DFT results

Task: estimate the r2SCAN+D4 result for triclinic Cl4 I1 Li1 in P1̄, triclinic.
Answer: density 3.03 g cm⁻³ and energy above the lowest-energy combination of other phases 44 meV/atom

Task: estimate the DFT-r2SCAN result for TlLaMo2O8 in I-4.
Answer: density 5.97 g cm⁻³, energy above the lowest-energy combination of other phases 22 meV/atom and cohesive energy per atom 5.76 eV/atom

Q: What does DFT (LDA) give for cubic Pt1 Sn1 Zn1 in F4̄3m, cubic?
A: The density is 11.17 g cm⁻³ and the DOS at EF is 0.37 per eV per atom.

Task: estimate the DFT-r2SCAN result for orthorhombic N6 Ta3 V1 in Cmm2, orthorhombic.
Answer: density 11.37 g cm⁻³, energy above the lowest-energy combination of other phases 170 meV/atom, cohesive energy per atom 6.85 eV/atom and DOS at EF 0.02 per eV per atom